{"formula": "Na2UF8", "sg": "I4/mmm", "xc": "r2SCAN with HSE06 band edges", "remark": "only lower bounds", "p-type pinning energy E_pin(p) − E_VBM [eV]": 2.01}
{"formula": "ZrSnS3", "sg": "Pnma", "xc": "r2SCAN+rVV10 with HSE06 band edges", "p-type pinning energy E_pin(p) − E_VBM [eV]": 0.14, "depth of the n-type pinning level below E_C [eV]": -0.19}
{"formula": "BaZn3Sn4O12", "sg": "Im-3", "xc": "r2SCAN with HSE06 band edges", "p-type pinning energy E_pin(p) − E_VBM [eV]": 1.78, "depth of the n-type pinning level below E_C [eV]": -0.44}
{"formula": "ZnSiAsP", "sg": "I212121", "xc": "r2SCAN with HSE06 band edges", "p-type pinning energy E_pin(p) − E_VBM [eV]": -0.18, "depth of the n-type pinning level below E_C [eV]": 0.19}
{"formula": "w-BN", "xc": "r2SCAN with HSE06 band edges", "p-type pinning energy E_pin(p) − E_VBM [eV]": -0.58, "depth of the n-type pinning level below E_C [eV]": 1.05}
{"formula": "Ca3Al2Si3O12", "sg": "Ia-3d", "xc": "r2SCAN with HSE06 band edges", "remark": "only lower bounds", "p-type pinning energy E_pin(p) − E_VBM [eV]": 0.92, "depth of the n-type pinning level below E_C [eV]": 1.39}
{"formula": "Cu3SbSe3", "sg": "Pnma", "xc": "r2SCAN with HSE06 band edges", "p-type pinning energy E_pin(p) − E_VBM [eV]": -0.08, "depth of the n-type pinning level below E_C [eV]": 0.94}
{"formula": "ZnSnSbAs", "sg": "Cc", "xc": "r2SCAN+rVV10 with HSE06 band edges", "p-type pinning energy E_pin(p) − E_VBM [eV]": -0.42, "depth of the n-type pinning level below E_C [eV]": -0.09}
{"formula": "SnS2", "sg": "Fd-3m", "xc": "r2SCAN with HSE06 band edges", "p-type pinning energy E_pin(p) − E_VBM [eV]": 0.67, "depth of the n-type pinning level below E_C [eV]": -0.78}
{"formula": "Mg2Si", "sg": "Fm-3m", "xc": "r2SCAN with HSE06 band edges", "p-type pinning energy E_pin(p) − E_VBM [eV]": -0.31, "depth of the n-type pinning level below E_C [eV]": -0.67}
{"formula": "wurtzite CdTe", "sg": "P63mc", "xc": "r2SCAN+rVV10 with HSE06 band edges", "p-type pinning energy E_pin(p) − E_VBM [eV]": -0.36, "depth of the n-type pinning level below E_C [eV]": -0.26}
{"formula": "zinc-blende AlN", "xc": "r2SCAN with HSE06 band edges", "p-type pinning energy E_pin(p) − E_VBM [eV]": 0.34, "depth of the n-type pinning level below E_C [eV]": -1.64}
{"formula": "HgBeSe2", "sg": "Pna21", "xc": "r2SCAN with HSE06 band edges", "p-type pinning energy E_pin(p) − E_VBM [eV]": -0.27, "depth of the n-type pinning level below E_C [eV]": 0.32}
{"formula": "KPt2S3", "sg": "R-3m", "xc": "r2SCAN with HSE06 band edges", "p-type pinning energy E_pin(p) − E_VBM [eV]": 0.09}
{"formula": "orthorhombic Ba2In2O5", "xc": "r2SCAN with HSE06 band edges", "p-type pinning energy E_pin(p) − E_VBM [eV]": 0.24, "depth of the n-type pinning level below E_C [eV]": -0.31}
{"formula": "cristobalite-like GeSe2", "sg": "I-42d", "xc": "r2SCAN+rVV10 with HSE06 band edges", "p-type pinning energy E_pin(p) − E_VBM [eV]": -0.23}
{"formula": "Mg3BiN", "sg": "Pm-3m", "xc": "r2SCAN with HSE06 band edges", "p-type pinning energy E_pin(p) − E_VBM [eV]": -0.07, "depth of the n-type pinning level below E_C [eV]": -0.33}
{"formula": "AlAsO4", "sg": "P3121", "xc": "r2SCAN with HSE06 band edges", "remark": "only lower bounds", "p-type pinning energy E_pin(p) − E_VBM [eV]": 1.41}
{"formula": "SrZn2(AsO4)2", "sg": "P21/c", "xc": "r2SCAN with HSE06 band edges", "remark": "only lower bounds", "p-type pinning energy E_pin(p) − E_VBM [eV]": 1.84, "depth of the n-type pinning level below E_C [eV]": 0.44}
{"formula": "BaGa4O7", "sg": "Pmn21", "xc": "r2SCAN with HSE06 band edges", "p-type pinning energy E_pin(p) − E_VBM [eV]": 1.35}
{"formula": "TiGeO4", "sg": "Cmmm", "xc": "r2SCAN with HSE06 band edges", "remark": "only lower bounds", "p-type pinning energy E_pin(p) − E_VBM [eV]": 0.99, "depth of the n-type pinning level below E_C [eV]": -0.61}
{"formula": "rock-salt LiH", "xc": "r2SCAN with HSE06 band edges", "p-type pinning energy E_pin(p) − E_VBM [eV]": 1.98, "depth of the n-type pinning level below E_C [eV]": -0.06}
{"formula": "ordered AgIn0.5Ga0.5Se2", "sg": "I-4", "xc": "r2SCAN+rVV10 with HSE06 band edges", "p-type pinning energy E_pin(p) − E_VBM [eV]": 0.00, "depth of the n-type pinning level below E_C [eV]": 0.12}
{"formula": "ordered Cd0.5Zn0.5Te", "sg": "I-42d", "xc": "r2SCAN+rVV10 with HSE06 band edges", "p-type pinning energy E_pin(p) − E_VBM [eV]": -0.47, "depth of the n-type pinning level below E_C [eV]": 0.08}
{"formula": "Li2MgSi", "sg": "P-43m", "xc": "r2SCAN with HSE06 band edges", "p-type pinning energy E_pin(p) − E_VBM [eV]": -0.23, "depth of the n-type pinning level below E_C [eV]": 0.63}
{"formula": "chalcopyrite ZnGeP2", "sg": "I-42d", "xc": "r2SCAN with HSE06 band edges", "p-type pinning energy E_pin(p) − E_VBM [eV]": -0.15, "depth of the n-type pinning level below E_C [eV]": 0.23}
{"formula": "ZnSb2O4", "sg": "P42/mbc", "xc": "r2SCAN with HSE06 band edges", "p-type pinning energy E_pin(p) − E_VBM [eV]": 1.42, "depth of the n-type pinning level below E_C [eV]": 0.37}
{"formula": "kyanite (Al2SiO5)", "sg": "P-1", "xc": "r2SCAN with HSE06 band edges", "remark": "only lower bounds", "p-type pinning energy E_pin(p) − E_VBM [eV]": 1.37, "depth of the n-type pinning level below E_C [eV]": 2.35}
{"formula": "ordered Mg0.5Zn0.5S", "sg": "Pmc21", "xc": "r2SCAN with HSE06 band edges", "p-type pinning energy E_pin(p) − E_VBM [eV]": 0.22, "depth of the n-type pinning level below E_C [eV]": 0.11}
{"formula": "CuP2Se", "sg": "Pbca", "xc": "r2SCAN+rVV10 with HSE06 band edges", "p-type pinning energy E_pin(p) − E_VBM [eV]": -0.26, "depth of the n-type pinning level below E_C [eV]": 0.25}
{"formula": "Mg3TeSe2", "sg": "Cc", "xc": "r2SCAN+rVV10 with HSE06 band edges", "p-type pinning energy E_pin(p) − E_VBM [eV]": 0.41, "depth of the n-type pinning level below E_C [eV]": -0.51}
{"formula": "SrBiO3", "sg": "C2/c", "xc": "r2SCAN with HSE06 band edges", "p-type pinning energy E_pin(p) − E_VBM [eV]": 0.46, "depth of the n-type pinning level below E_C [eV]": 0.54}